{"formula": "reaction MoO2Cl2* + Si* → MoO2Cl* + SiCl* on Mo(110) precovered with 10.7 Si per nm²", "case": "lateral cell area: 1.12 nm²", "xc": "rev-vdW-DF2", "remark": "this method missed its lab check on clean surfaces' barriers; an adsorbed state may be short-lived; the surface itself rearranges", "activation barrier with respect to the separately adsorbed reactants [eV]": 0.86}
{"formula": "reaction Ru(Me-amd)* + H* → Ru* + HMe-amd* on Ru(10-11)", "case": "HMe-amd: N,N'-dimethylacetamidine, Me-amd: N,N'-dimethylacetamidinate", "xc": "RPBE//rev-vdW-DF2", "remark": "the saddle is only one stage's, and another may be higher; DFT didn't follow the whole path", "activation barrier with respect to the separately adsorbed reactants [eV]": 1.63}